ordered Bi2Te1.5S1.5 [No. 160] by r2SCAN+rVV10 → volume 30.3 Å³ per atom
Zr2TcTl(111) surface [No. 225] by r2SCAN meta-GGA → surface energy 1.30 J/m²
Ba2ZnAs2 [No. 72], start: r²SCAN by G0W0@r2SCAN → least direct gap by G0W0 from r2SCAN 1.53 eV, excess of the least direct gap over the band gap by G0W0 from r2SCAN 0.15 eV
SrAu2O4 [No. 88] by r2SCAN+rVV10 → net magnetic moment 0.00 μB per atom
Ti5VRh6 [No. 71], neutral rhodium vacancy defect, Rh-rich growth conditions by r2SCAN meta-GGA → formation energy 2.67 eV
defect chalcopyrite zinc aluminum telluride by r2SCAN meta-GGA → volume 31.1 Å³ per atom
CuIn2AsS2 [No. 119] by r2SCAN meta-GGA → density 5.08 g/cm³, energy above competing phases 34 meV/atom, cohesive energy 3.43 eV/atom
NiSeO3 [Pnma], (001) surface by r2SCAN+U → ionization potential 6.63 eV
BaAg2SiTe4 [I222] by r2SCAN+rVV10 → formation energy -0.61 eV per atom
Ac4Ir2NCl [No. 166], spin polarisation off by r2SCAN+D4 → density 10.16 g/cm³, states at Fermi level 0.696 per eV per atom
CaLaMnFeO6 [No. 7] by r2SCAN+U → net magnetic moment 0.80 μB per atom
Nb4FeP [No. 97] by r2SCAN meta-GGA → bulk modulus 194 GPa
CaMg8Cd4Zn3S16 [No. 119] by r2SCANh → net magnetic moment 0.00 μB per atom
CaPbO3 [Pnma], (121) surface by r2SCAN meta-GGA → surface energy 1.07 J/m²
Pr2CdSi2(211) surface [No. 127] by r2SCAN meta-GGA → surface energy 1.10 J/m²
calcium nitride (Ca3N2) [No. 164] by r2SCAN meta-GGA → net magnetic moment 0.00 μB per atom
ordered Mg0.5Cd0.25Zn0.25S [No. 121] by HSE06 hybrid DFT → calculated least direct gap 3.44 eV, calculated band gap with spin-orbit coupling 3.41 eV, density 3.25 g/cm³, energy above competing phases 16 meV/atom
PrCrTeO6(10-12) surface [No. 163] by r2SCAN+rVV10 (remark: 4f levels left out) → semilocal electron affinity 3.41 eV, semilocal ionisation energy 6.08 eV
La3Mg2Pd3In [No. 38] by r2SCAN meta-GGA → formation energy -0.74 eV per atom
K3SbSe4 [R3c] by the study of doping limits (r2SCAN+rVV10, against HSE06's band edges) → n-type doping limit below the conduction-band bottom 0.12 eV
Ti3O3N2 [No. 63] by HSE06 hybrid DFT → calculated least direct gap 2.85 eV
orthorhombic ZnSiN2 [Pna21] by r2SCAN meta-GGA → electrons' distance to the next band at their edge 2.28 eV, holes' least distance to the next band, among the states near their edge 0.00 eV, hole mass in the lightest direction 0.60 mₑ, hole mass in the heaviest direction 4.42 mₑ, distance from the holes' edge to the other spin's 0.00 eV, holes' distance to the next band at their edge 0.00 eV
Zn5Al2S8 [No. 119], interstitial magnesium by the study of a defect in DD-RSH-CAM (with r2SCAN's lattice and size correction) → defect's donor level by DD-RSH-CAM, below the conduction-band bottom 0.59 eV, defect's deepest level by DD-RSH-CAM, from the nearer band edge 0.59 eV
ThCu4Zn2 [I4/mmm] by RPA on RPBE's orbitals, for r2SCAN's lowest face → surface energy by the RPA 1.63 J/m²